First-principles data

Q: What does r2SCAN + spin-orbit coupling give for Nb3Fe8Sn intermetallic (P3m1, No. 156)?
A: The orbital magnetic moment of tin with spins along the a axis is 0.005 μ_B.

Q: What does HSE06 with a spin-orbit shift give for a vertical HfSe2/BiClTe heterostructure of monolayers?
A: The theoretical band gap Eg of BiClTe is 1.337 eV and the theoretical band gap Eg of HfSe2 is 1.132 eV.

Q: What does r2SCAN give for TiNb2Ir intermetallic (Ama2, No. 40)?
A: The electric field gradient Vzz at Ir is 3.39 ×10²¹ V/m², the (Vxx − Vyy)/Vzz at the Ir site is 0.04, the magnitude of CQ(Ir) is 66.8 MHz and the position of the highest-frequency peak in the iridium NQR spectrum is 33.4 MHz.

Task: estimate the r2SCAN result for gold-197 Mössbauer spectra of Ti3Nb3Au intermetallic (P-1, No. 2).
Answer: quadrupole splitting (QS) at the Au site 1.18 mm/s, electric field gradient Vzz at Au 11.0 ×10²¹ V/m² and (Vxx − Vyy)/Vzz at the Au site 0.27

Task: estimate the r2SCAN + spin-orbit coupling result for holes in the valence band of CaBi2Te4 (calcium bismuth telluride) (R-3m, No. 166) (remark: The undoped crystal's own electrons and holes change the coefficient by 10 μV/K or more up to 10¹⁸ per cm³ at 300 K, up to 10¹⁹ at 600 K and up to 10²⁰ at 900 K, and the second set's often at heavier doping and lower temperature too. Those values, of which some even have their sign reversed, hang on the gap, and on giving electrons and holes the same relaxation time. r2SCAN usually makes a gap too narrow. HSE06 gives these bands a gap of 0.16 eV).
Answer: Seebeck coefficient at 300 K and a carrier concentration of 1e+21 cm⁻³ 21 μV/K

Q: What does r2SCAN + spin-orbit coupling give for MnRh6Cu (P4/mmm)?
A: The Mn orbital moment for magnetization along the c axis is 0.028 μ_B and the orbital magnetic moment of manganese with spins along the a axis is 0.030 μ_B.

Task: estimate the r2SCAN+rVV10 result for Tl2HgZnCl6 (thallium mercury zinc chloride) (C2/m, No. 12).
Answer: electric field gradient Vzz at Hg -33.7 ×10²¹ V/m², (Vxx − Vyy)/Vzz at the Hg site 0.22, magnitude of CQ(Hg) 315 MHz and position of the highest-frequency peak in the mercury NQR spectrum 159 MHz

Q: What does r2SCAN give for Na3VO4·3H2O (R3)?
A: The rms atomic displacement of sodium per Cartesian direction at 0 K is 0.067 angstrom, the rms atomic displacement of vanadium per Cartesian direction at 0 K is 0.041 angstrom, the rms atomic displacement of oxygen per Cartesian direction at 0 K is 0.066 angstrom and the rms atomic displacement of hydrogen per Cartesian direction at 0 K is 0.130 angstrom.

Task: estimate the r2SCAN shifted to the HSE06 gap result for BaF4 (P21/m).
Answer: real refractive index (589 nm) 2.26 and Abbe number (νd) 4.5

Q: What does r2SCAN + spin-orbit coupling give for Y2CoC (yttrium cobalt carbide) (Immm, No. 71)?
A: The magnetic anisotropy energy density is 0.17 MJ/m³ and the anisotropy energy E_ani is 0.086 meV per magnetic atom.

Q: What does r2SCAN give for non-crystalline Cu58Si28P14 (at.%) (remark: a learned potential made the glass)?
A: The mean coordination is 9.430 and the mean nearest-neighbour bond distance is 2.574 angstrom.

Q: What does r2SCAN+rVV10 give for CsCe2Se6 (cesium cerium selenide) (Immm, No. 71)?
A: The average atomic basin volume of cesium from Bader analysis is 37.6 Å^3, the average atomic basin volume of cerium from Bader analysis is 19.5 Å^3 and the average atomic basin volume of selenium from Bader analysis is 32.5 Å^3.

Q: What does r2SCAN + spin-orbit coupling give for Mn2Pt9Al (P4/mmm)?
A: The Mn orbital moment for magnetization along the c axis is 0.022 μ_B and the orbital magnetic moment of manganese with spins along the a axis is 0.025 μ_B.

Q: What does r2SCAN+U give for LaMn4O10B3 (Cm, No. 8)?
A: The maximum magnon propagation speed is 1.9 km/s.

Task: estimate the r2SCAN result for NaSr2AmTi4O12 (P-42m).
Answer: average atomic basin volume of sodium from Bader analysis 8.3 Å^3, average atomic basin volume of strontium from Bader analysis 15.2 Å^3, average atomic basin volume of americium from Bader analysis 16.9 Å^3, average atomic basin volume of titanium from Bader analysis 6.7 Å^3 and average atomic basin volume of oxygen from Bader analysis 12.5 Å^3

Q: What does r2SCAN with HSE06 band edges give for a Sc substitutional on Mg in wurtzite-derived Mg2PN3?
A: The E(3-/2-) - E_VBM is 5.06 eV and the E_CBM - E(3-/2-) is 0.00 eV.

Q: What does r2SCAN give for a substitutionally disordered alloy of (Gd0.375Bi0.625)2Sn2O7 (Fd-3m, No. 227) (remark: The cell didn't keep the structure that is given, since the atoms of one kind of site moved 0.25 Å together, so its values are those of a distorted form)?
A: The total spin moment per atom is 0.00 μB/atom.

Q: What does r2SCAN+rVV10 with HSE06 band edges give for O on the F site in L-antimony(III) oxyfluoride (at the allowed chemical potentials that minimize its formation energy)?
A: The defect formation enthalpy with the Fermi energy at midgap is 0.48 eV.

Task: estimate the r2SCAN + spin-orbit coupling result for Mn4FeGe3 (manganese iron germanide) (P-31m, No. 162).
Answer: magnetic anisotropy energy density 0.25 MJ/m³, anisotropy energy E_ani 0.034 meV per magnetic atom, μ₀H_a 0.39 T, magnetic hardness parameter 0.35 and BH_max limit 370 kJ/m³

Q: What does r2SCAN + spin-orbit coupling give for CmBr2 (P63/mmc)?
A: The magnetic anisotropy energy density is -0.45 MJ/m³ and the anisotropy energy E_ani is -0.26 meV per magnetic atom.

Task: estimate the r2SCAN result for LiAg3Ir2O6 (C2/m).
Answer: total DOS at the Fermi energy calculated with SOC 0.09 per eV per atom

Q: What does r2SCAN give for Ta6NbPt intermetallic (Amm2, No. 38)?
A: The (Vxx − Vyy)/Vzz at the Nb site is 0.49, the electric field gradient Vzz at Pt is -4.34 ×10²¹ V/m² and the (Vxx − Vyy)/Vzz at the Pt site is 0.85.

Task: estimate the r2SCAN result for gold-197 Mössbauer spectra of LiAu2Zn2 intermetallic (C2/m, No. 12).
Answer: quadrupole splitting (QS) at the Au site -0.93 mm/s, electric field gradient Vzz at Au -8.80 ×10²¹ V/m² and (Vxx − Vyy)/Vzz at the Au site 0.04

Q: What does r2SCAN with HSE06 band edges give for the vanadium self-interstitial in BVO (Pbcn, No. 60) (at the allowed chemical potentials that minimize its formation energy) (remark: further charges may be stable)?
A: The defect formation enthalpy with the Fermi energy at midgap is -1.07 eV.

Q: What does r2SCAN with HSE06 band edges give for Si on the Mg site in magnesium orthosilicate (Fd-3m, No. 227) (at the allowed chemical potentials that minimize its formation energy)?
A: The formation energy at the VBM for charge state +2 is -5.52 eV, the formation energy at the VBM for charge state +1 is -0.02 eV, the formation energy at the VBM for charge state 0 is 4.72 eV, the formation energy at the VBM for charge state -1 is 11.46 eV and the formation energy at the VBM for charge state -2 is 18.66 eV.

Q: What does HSE06 + spin-orbit coupling give for ScSnSe3 (scandium tin selenide) (Cmc21, No. 36)?
A: The thermopower of the undoped material at 900 K assuming DOS-proportional scattering is -6 μV/K.

Task: estimate the HSE06 result for K6OBr3 (R-3c).
Answer: theoretical direct gap Eg^dir 1.00 eV

Q: What does DD-RSH-CAM give for Sb on In's site in InAlSb2 (R3m)?
A: The E(0/+) - E_VBM is 0.74 eV and the E_CBM - E(0/+) is 0.49 eV.

Q: What does r2SCAN+rVV10 give for gold-197 Mössbauer spectra of RbKAu4As2 (rubidium potassium gold arsenide) (I-4, No. 82)?
A: The quadrupole splitting (QS) at the Au site is -4.81 mm/s, the electric field gradient Vzz at Au is -41.1 ×10²¹ V/m² and the (Vxx − Vyy)/Vzz at the Au site is 0.81.

Task: estimate the r2SCAN result for Pu2N2Se (P63/mmc, No. 194).
Answer: average volume per atom 17.9 Å^3/atom

Q: What does r2SCAN give for Ba3Pt2Au3 intermetallic (Cmcm, No. 63)?
A: The electric field gradient Vzz at Pt is 24.1 ×10²¹ V/m² and the (Vxx − Vyy)/Vzz at the Pt site is 0.20.

Q: What does r2SCAN + spin-orbit coupling give for Mn2Fe2NiIrAl2 (P-4m2)?
A: The Mn orbital magnetic moment (spin quantization axis along b) is 0.028 μ_B, the orbital magnetic moment of manganese with spins along the a axis is 0.030 μ_B and the orbital magnetic moment of iridium with spins along the a axis is -0.009 μ_B.